First-principles data

compound	system	method	remark	result
OH-terminated amorphous HfO2 (6.7 OH nm⁻²)	reaction HfCl4 → HfCl3* + Cl* at a full inhibitor layer of 1,3-dimethylimidazol-2-ylidene (bound by IMe + H* → C5H9N2*; 0.8 per nm²), 1.19 nm² periodic slab model	rev-vdW-DF2//r2SCAN+rVV10	not checked against measurements; in the adsorbed product the ligand only bridges to the surface; one patch of a glass that a learned potential made	reaction energy to the adsorbed products, relative to the separated reactants -2.52 eV
OH-terminated amorphous SiO2 (4.1 OH nm⁻²)	reaction [C7H5O2]* + HfCl4 → Cl* + [C7H5O2]HfCl3 at a full inhibitor layer of benzoic acid (bound by PhCOOH + OH* → C7H5O2* + H2O; 3.4 per nm²), less one molecule per cell,, 1.45 nm² periodic slab model	optB88-vdW//r2SCAN+rVV10	not checked against measurements; one patch of a glass that a learned potential made; the slab has a lower form	reaction energy between isolated reactants and isolated products 0.67 eV